Simulation summary

w-aluminum nitride, aluminum-site cobalt (Co_Al), charge -1, spin 3/2, about C3v symmetry, nucleus: Al with 4 N at 1.86 to 1.90 Å, 3.07 Å from the atom with the most spin, mean of 3 alike / PBEsol on HSE06 geometries / quadrupole coupling eQVzz/h of ²⁷Al -2.70 MHz / net spin on the atom (in its Voronoi cell) 0.007 electrons
alpha-aluminium oxide in R-3c, hafnium–hafnium complex (Hf_Al–Hf_Al), charge 0, spin 1, about Ci symmetry, nucleus: Al with 6 O at 1.84 to 1.99 Å, 3.27 Å from the atom with the most spin, mean of 2 alike / DFT-HSE06 (remark: the ground state is unsure) / quadrupole coupling eQVzz/h of ²⁷Al -2.96 MHz / field-gradient asymmetry η 0.54 / net spin on the atom (in its Voronoi cell) 0.005 electrons / net s spin on the atom (in its PAW sphere) 0.003 electrons / net d spin on the atom (in its PAW sphere) 0.001 electrons
beta-gallia, aluminum–beryllium complex (Al_Ga–Be_Ga), charge +1, spin 1, on the Ga site with 4 O at a mean 1.84 Å and the Ga site with 6 O at a mean 2.00 Å, about C1 symmetry, nucleus: Al with 6 O at 1.89 to 2.00 Å, part of the defect, 4.58 Å from the atom with the most spin / r2SCAN on HSE06 geometries / quadrupole coupling eQVzz/h of ²⁷Al 2.18 MHz / net spin on the atom (in its Voronoi cell) 0.000 electrons
disilicon dinitride oxide in Cmc2_1, aluminum–boron complex (Al_Si–B_Si), charge 0, spin 1, about C1 symmetry, nucleus: Al with 1 O at 1.70 Å and 3 N at 1.81 to 1.93 Å, part of the defect, 1.93 Å from the atom with the most spin / r2SCAN on HSE06 geometries / quadrupole coupling eQVzz/h of ²⁷Al 9.28 MHz / net spin on the atom (in its Voronoi cell) -0.003 electrons
monoclinic ZrO2 in P21/c, Al on Zr's site next to interstitial F, charge -1, spin 1/2, about C1 symmetry, nucleus: Al with 5 O at 1.83 to 2.14 Å, part of the defect, 3.62 Å from the atom with the most spin / DFT-HSE06 (remark: this charge is never the stable one) / quadrupole coupling eQVzz/h of ²⁷Al 6.83 MHz / field-gradient asymmetry η 0.38 / net spin on the atom (in its Voronoi cell) 0.000 electrons
hexagonal lanthanum(III) oxide, aluminum–yttrium complex (Al_La–Y_La), charge +1, spin 1/2, about C1 symmetry, nucleus: Al with 4 O at 1.80 to 1.81 Å, part of the defect, 3.58 Å from the atom with the most spin / PBEsol on HSE06 geometries (remark: a lower, rearranged state exists) / quadrupole coupling eQVzz/h of ²⁷Al 8.19 MHz / net spin on the atom (in its Voronoi cell) -0.001 electrons
rutile stannic oxide in P4_2/mnm, aluminum–aluminum complex (Al_Sn–Al_Sn), charge -1, spin 1/2, about Cs symmetry, nucleus: Al with 6 O at 1.89 to 2.11 Å, part of the defect, 2.11 Å from the atom with the most spin / r2SCAN on HSE06 geometries / quadrupole coupling eQVzz/h of ²⁷Al -3.24 MHz / net spin on the atom (in its Voronoi cell) -0.008 electrons
hexagonal gallium(III) nitride, aluminum–beryllium complex (Al_Ga–Be_Ga), charge 0, spin 1/2, about Cs symmetry, nucleus: Al with 4 N at 1.88 to 1.90 Å, part of the defect, 1.89 Å from the atom with the most spin / DFT-HSE06 / quadrupole coupling eQVzz/h of ²⁷Al 4.50 MHz / field-gradient asymmetry η 0.14 / net spin on the atom (in its Voronoi cell) -0.001 electrons / net s spin on the atom (in its PAW sphere) -0.003 electrons / net p spin on the atom (in its PAW sphere) -0.005 electrons / net d spin on the atom (in its PAW sphere) 0.004 electrons